compound	case	method	remark	ΔE_rem (minimum over sites found, any ligands supplied by the surface) [eV]
AlN (0001) face bearing H2O on one in four first-layer Al atoms and OH on all the others, once it has adsorbed 6.0 HF/nm²	removal of one surface atom as AlF3(g), 1.00 nm^2 surface supercell	r²SCAN+rVV10	not checked against measurements; a rebuilt layer, which a real surface needn't reach; an upper bound; the polar slab has an unscreened field; the starting surface has a lower form	4.61
rearranged bare (010)-oriented beta-Ga2O3 surface that has adsorbed 10.2 × 10¹⁴ HCl molecules/cm²	removal of one surface atom as GaCl3(g), 1.37 nm^2 surface supercell	rev-vdW-DF2//r²SCAN+rVV10	not checked against measurements; a rebuilt layer, which a real surface needn't reach; an upper bound	1.12
(111) surface of CoSi2, terminated by a Si-Co-Si trilayer and initially bare, after adsorbing 3.6 Cl per square nanometre	removal of one surface atom as SiCl4(g), 1.10 nm^2 surface supercell	RPBE//r²SCAN+rVV10	not checked against measurements; an upper bound	0.97
initially bare GaN(10-10) surface at HBr coverage of 9.1 nm⁻²	removal of one surface atom as NH3(g), 0.99 nm^2 surface supercell	r²SCAN+rVV10	not checked against measurements; a rebuilt layer, which a real surface needn't reach; an upper bound	0.51